Computed values

## Ba2O6PbZr (space group P4/mbm)
HSE06 results
calculated band gap: 1.89 eV

## BaCdO2 (space group R-3m)
r2SCAN+rVV10 results
calculated band gap: 2.31 eV

## Au2HgSiTe4 (space group I-42m)
HSE06 results
calculated band gap: 0.00 eV

## calcium imide (CaNH) (space group R3m)
HSE06 results
calculated band gap: 3.11 eV

## Cs2Si2Se5 (space group C2/c)
HSE06 results
calculated band gap: 3.54 eV

## yttrium sesquibromide (Y2Br3) (space group C2/m)
HSE06 results
calculated band gap: 1.19 eV

## BeCoNb4 (space group P4/mcc)
r2SCAN results
calculated band gap: 0.00 eV

## CsCu2P (space group P4/nmm)
r2SCAN+rVV10 results
calculated band gap: 0.26 eV